{"compound": "CoB", "space_group": "I41/amd", "method": "r2SCAN", "G [GPa]": 162, "Young's modulus E [GPa]": 415}
{"compound": "orthorhombic CsNbTeO6", "space_group": "Imma, #74", "method": "PBEsol", "G [GPa]": 86, "Young's modulus E [GPa]": 208}
{"compound": "Bi3Ta4SbO16", "space_group": "P2/c", "method": "r2SCAN", "G [GPa]": 50, "Young's modulus E [GPa]": 130}
{"compound": "cubic Mo3Pd25In4", "space_group": "Fm-3m, #225", "method": "r2SCAN", "G [GPa]": 52, "Young's modulus E [GPa]": 142}